{"formula": "GeMg4SeTe4", "sg": "I4/mmm, #139", "case": "P = 4 GPa", "xc": "DFT-PBEsol", "lowest ω_opt(Γ) (< 0 if imaginary) [cm-1]": -77.37}
{"formula": "Sn7C3", "sg": "Imm2", "xc": "DFT (r2SCAN)", "lowest ω_opt(Γ) (< 0 if imaginary) [cm-1]": 24.05}
{"formula": "AuLi4Br5", "sg": "R3m, #160", "xc": "PET-OMat-S (machine-learned potential)", "lowest ω_opt(Γ) (< 0 if imaginary) [cm-1]": -26.09}
{"formula": "CdGaCsBr6", "sg": "P312, #149", "case": "same cell size and shape as CsScCdBr6", "xc": "hybrid DFT (HSE06)", "lowest ω_opt(Γ) (< 0 if imaginary) [cm-1]": 33.98}
{"formula": "NbTaW2C4", "sg": "Pmmm, #47", "xc": "DFT-PBEsol", "lowest ω_opt(Γ) (< 0 if imaginary) [cm-1]": 63.91}
{"formula": "Mo2TiSe6", "sg": "P3m1, #156", "xc": "HSE06+D3(BJ)", "lowest ω_opt(Γ) (< 0 if imaginary) [cm-1]": 29.31}
{"formula": "Mg2Cu3Ni", "sg": "P-3m1, #164", "xc": "DFT-PBEsol", "lowest ω_opt(Γ) (< 0 if imaginary) [cm-1]": 52.66}
{"formula": "copper germanium telluride", "sg": "Imm2, #44", "case": "-2.25% [001] uniaxial strain", "xc": "DFT (r2SCAN)", "lowest ω_opt(Γ) (< 0 if imaginary) [cm-1]": 48.43}
{"formula": "GaIr2Hf", "sg": "I4/mmm, #139", "case": "biaxial ε_∥ = -2.4%, (001) plane", "xc": "PET-OMat-S (machine-learned potential)", "lowest ω_opt(Γ) (< 0 if imaginary) [cm-1]": 115.6}
{"formula": "Na5Ga2", "sg": "R-3m", "xc": "SevenNet-0 (machine-learned potential)", "lowest ω_opt(Γ) (< 0 if imaginary) [cm-1]": 42.14}
{"formula": "W3Nb2Ta", "sg": "P4/mmm, #123", "xc": "DFT-PBEsol", "lowest ω_opt(Γ) (< 0 if imaginary) [cm-1]": 72.18}
{"formula": "Sc3AsS2Se4", "sg": "Cm, #8", "xc": "HSE06+D3(BJ)", "lowest ω_opt(Γ) (< 0 if imaginary) [cm-1]": 71.51}